First-principles data

Crystal; Case; Functional; Remark; Result
reaction HCl* → Cl* + H* on Al-terminated θ-CuAl2(001) precovered with 9.6 Cl per nm²; supercell area of 1.46 nm²; optB88-vdW//rev-vdW-DF2; "not checked against measurements; the surface itself rearranges; an adsorbed state may be short-lived; the layer has a lower arrangement that the search missed; may include a further rebuilding of the surface"; reaction energy for separately adsorbed reactants and products -1.15 eV
amorphous Si3N4 with surface densities of 4.3 NH2 and 4.3 NH per nm²; "reaction C3H7Cl2Si* + H2 → C3H8Cl2Si + H* at a full inhibitor layer of trichloro(propyl)silane (bound by Si(nPr)Cl3 + H* → SiC3H7Cl2* + HCl; 2.6 per nm²), surface cell area 1.16 nm²"; HSE06-D3(BJ)//r2SCAN+rVV10; "r2SCAN+rVV10 missed its lab check on layers' densities and losses; its edge-sharing tetrahedra may be unusually reactive; one patch of a glass that a learned potential made; the slab has a lower form"; "reaction energy from the separated reactants to the adsorbed products 0.56 eV; reaction energy including product desorption, relative to the separated reactants 1.24 eV; energy required to desorb the gaseous product 0.68 eV"
wz-GaN with Sc on 33.3% of all cation sites, ordered into alternate cation layers along c; zero stress, Ga32Sc16N48 supercell, homogeneous polarization switching via the layered hexagonal phase; HSE06 on r2SCAN+rVV10 geometries; not checked against measurements; ferroelectric switching barrier 223.0 meV per formula unit
5-atom Ni cluster on the Ag(111) surface; lowest-lying isomer found, unreacted with the support; r2SCAN+rVV10; this method missed its lab check; "per-atom dissociation energy of the supported cluster into isolated adatoms 0.83 eV; binding energy of one atom to the rest of the adsorbed cluster, relative to an isolated adatom (positive if bound) 1.32 eV; per-atom energy with the bulk metal as zero 1.41 eV; E_b/n relative to isolated gas-phase atoms (positive = bound) 3.44 eV; energy cost of dividing into two surface-bound clusters with 3 and 2 atoms 1.79 eV"